[DFT-PBEsol] MoLaN3 (Ama2): volume = 16 Å³ per atom
[DFT-r2SCAN] GaAlAs2 (P3m1), +1% biaxial strain in the (0001) plane: lowest optical phonon at the zone centre (negative if imaginary) = 66.76 cm⁻¹, mean lattice thermal conductivity at 300 K = 41.74 W/(m K), lattice thermal conductivity across the c axis at 300 K = 45.08 W/(m K), mean lattice thermal conductivity at 300 K with a single isotope of each element = 42.61 W/(m K); vs lab value: unstrained Al0.5Ga0.5As (alloy, F-43m): thermal conductivity 11 W/(m K) (alloy)
[DFT-r2SCAN] Ga4InMgS8 (F-43m), under uniaxial strain of -2% in the [111] direction: volume = 20 Å³ per atom
[GAM] SnCu4Sc (F-43m): volume = 16 Å³ per atom
[DFT-PBEsol] CrMgSr2O6 (I4/m): formation energy = -2.5 eV per atom
[vdW-DF2] CaSrOTe (P6_3mc): bulk modulus = 39 GPa
[OFR2] V2WNbGe2 (P4mm): formation energy = -0.2 eV per atom
[DFT (LDA)] PbHfSi2O8 (I-4m2): formation energy = -2.9 eV per atom